We ran PBEsol on the (0001) surface plane of Co2Fe5 (R-3m, No. 166) (11.3 Å thick layer) and found that its work function is 4.0 eV.

When the (010) surface plane of Al2CuGaHf3Rh2 (Amm2, No. 38) (12.4 Å thick layer) is calculated with r2SCAN, the work function is 4.1 eV.

When the (10-10) surface plane of In3Ir2Mg3Pt (P-62m, No. 189) (6.6 Å thick layer) is calculated with PBEsol, the work function is 4.3 eV.

We ran r2SCAN on the (001) surface plane of Ge2Si2Y3 (C2/m, No. 12) (6.7 Å thick layer) and found that its work function is 2.7 eV.

We ran r2SCAN on the (100) surface plane of Sb2SnZn2 (I4cm, No. 108) (12.5 Å thick layer) and found that its work function is 5.0 eV.

When the (101) surface plane of Ga3Hf4V (I4/mcm, No. 140) (11.6 Å thick layer) is calculated with PBEsol, the work function is 3.8 eV.

We ran r2SCAN on the (100) surface of BaLaSi2 (Cmcm) (9.1 Å film) and found that its work function is 2.9 eV.

When the (110) surface plane of HfMo4Ta5 (P4/mmm, No. 123) (9.1 Å thick layer) is calculated with HSE12, the work function is 4.7 eV.

When a (100)-oriented slab of CuFePd2 (thickness ≈ 8 Å, indexed as {110} in the underlying tetragonal cell, Zn substituted for the outermost Cu) is calculated with LDA, the work function is 4.7 eV.

We ran r2SCAN on the (100) surface plane of Co2N2Sr (I4/mcm, No. 140) (9.0 Å thick layer) and found that its work function is 3.4 eV.

When the (110) surface plane of Ag2MgSe4Te (Imma, No. 74) (8.3 Å thick layer) is calculated with r2SCAN, the work function is 4.8 eV.

We ran HSE06 on a (010)-oriented slab of Ag2Ba2Sn (thickness ≈ 13 Å, indices referred to the ordered cell, Au substituted for the outermost Ag) and found that its work function is 2.8 eV.

When an ultrathin sheet of AgBrCl (Cm, No. 8) (N = 3 layers) is calculated with r2SCAN+D3(BJ) (remark: doubtful), the work function is 6.5 eV.

We ran r2SCAN on the (001) surface plane of AgPd3Zn (C2/m, No. 12) (7.0 Å thick layer) and found that its work function is 4.4 eV.

We ran r2SCAN on the (001) surface plane of Ta2TiW4 (C2/m, No. 12) (7.1 Å thick layer) and found that its work function is 4.0 eV.

When the (110) surface plane of Ag3PdSc4 (P4/mmm, No. 123) (7.1 Å thick layer) is calculated with PBEsol, the work function is 3.5 eV.

We ran SOGGA on the (100) surface of YRh2Zn4 (P42/mnm) (14.7 Å film) and found that its work function is 4.1 eV.

When the (010) surface plane of BaSi2 (C2/m, No. 12) (4.2 Å thick layer) is calculated with r2SCAN, the work function is 3.9 eV.

When the (100) surface plane of Ir2MoTi3 (Cmmm, No. 65) (8.7 Å thick layer) is calculated with LDA, the work function is 4.5 eV.

When the (100) surface of Ta8Sn (I4/mmm) (9.8 Å film) is calculated with PBEsol, the work function is 4.1 eV.

We ran optPBE-vdW on the (100) surface plane of AlGe2Pd7 (I4/mmm, No. 139) (8.0 Å thick layer) and found that its work function is 4.9 eV.

When the (100) surface of Ni2Cu13 (P-1) (8.1 Å film) is calculated with SOGGA, the work function is 4.6 eV.

We ran r2SCAN on the (001) surface plane of CrNi2 (I4/mmm, No. 139) (10.7 Å thick layer) and found that its work function is 4.4 eV.

When the (100) surface plane of BaGa3Mg (I-4m2, No. 119) (11.3 Å thick layer) is calculated with PBEsol, the work function is 3.5 eV.